Simulation summary

- In$_{2}$BiSbO$_{8}$ (Immm): SCAN0 computed bandgap 2.2 eV
- LaInSe$_{2}$ (R3m): PET-OMAD-S (machine-learned potential) cell volume per atom 30 Å³ per atom
- Cu$_{3}$Fe$_{7}$Ni$_{2}$Pd$_{2}$ (P4mm): SevenNet-0 (machine-learned potential) minimum optical phonon frequency ω$_{min}$ at the Γ point (imaginary modes negative) 32.32 cm^-1
- CrCoTe (Cmcm), at 4 GPa: optB86b-vdW DOS near E$_{F}$ (about ±0.2 eV) 0.569 states/eV per atom
- Lu$_{4}$PAsSb$_{2}$ (P2/m): vdW-DF-C09 computed bandgap 0.0 eV
- HfMn$_{2}$Cu$_{3}$ (P4/mmm): r2SCAN (remark: doubtful) ΔE$_{f}$ 0.0 eV atom⁻¹
- RbAuH$_{2}$S$_{2}$ (Pm): PET-OMAD-S (machine-learned potential) cell volume per atom 21 Å³ per atom
- Ge$_{6}$SnSi$_{3}$C$_{6}$ (Pm), +1% biaxial strain in the (001) plane: HSE06 cell length a 5.901 Å, b-axis length 6.898 Å, unit-cell edge length c 5.910 Å, density 5.186 g/cm^3, average nearest-neighbor distance 2.016 Å, min. Si–1NN distance 1.915 Å
- NdOAt (P4/nmm): rVV10 cell length a 4.141 Å, unit-cell edge length c 9.410 Å, density 7.622 g/cm^3, average nearest-neighbor distance 2.754 Å
- InGa6N7 (R3m): PBEsol CBM effective mass 0.13 mₑ
- C$_{8}$H$_{9}$NOTe (P$\bar{1}$), at 1.5 GPa: HSE06+D3(BJ) computed E$_{g}$^dir 3.443 eV
- TiFe2Ga (Fm-3m), +1.5% biaxial strain in the (001) plane: r2SCAN (remark: doubtful) mean magnitude of the group velocity on the Fermi surface 2.349 10⁵ m/s, spin polarisation in the vicinity of the Fermi level -49.06 %, maximum local spin moment 2.530 Bohr magnetons, energy difference ΔE with respect to the unstrained lattice -6.785 meV/atom, average in-plane stress (σ$_{xx}$ + σ$_{yy}$)/2 (tensile > 0) 2.059 GPa
- Au$_{2}$CuSn$_{4}$ (C2/m), +4.5% biaxial strain in the (010) plane: OFR2 computed bandgap 0.0 eV
- tetragonal perovskite SrHfO$_{3}$, +0.75% uniaxial strain along [110]: r2SCAN (remark: doubtful) reciprocal of the direction-averaged inverse hole effective mass 2.170 mₑ
- CuGe$_{4}$ (P3$_{1}$21): PBEsol cell volume per atom 17 Å³ per atom
- C8H18N2O4 (C2/m), at 6 GPa: rVV10 minimum optical phonon frequency ω$_{min}$ at the Γ point (imaginary modes negative) -96.91 cm^-1
- MgPb$_{4}$S$_{2}$Se$_{3}$ (R3m): PET-OMat-S (machine-learned potential) cell volume per atom 35 Å³ per atom
- GaBN$_{2}$ (P$\bar{4}$m2): r2SCAN CBM effective mass 0.46 mₑ
- BaTiAs$_{2}$O$_{8}$ (P$\bar{3}$): M11-L (remark: doubtful) reciprocal of the direction-averaged inverse hole effective mass 2.164 mₑ
- NiAu$_{3}$In (I4mm), +2% biaxial strain in the (100) plane: AM05 DOS near E$_{F}$ (about ±0.2 eV) 0.566 states/eV per atom
- cubic Laves phase NpOs$_{2}$: WC magnetization M 0.0 Bohr magnetons per atom [measured: saturation moment per atom 0.13 μB (0 K)]
- Ag$_{4}$SnSiS$_{6}$ (Cm): HSE06 (remark: doubtful: the result may have an error that comes from the set-up or the analysis) longest S–neighbour distance in the first coordination sphere 2.593 Å
- Ti3Pt (Pm-3n): SevenNet-l3i5 (machine-learned potential) ΔE$_{f}$ -0.7 eV atom⁻¹
- MgZrPt (P$\bar{6}$2m): LDA cell volume per atom 18 Å³ per atom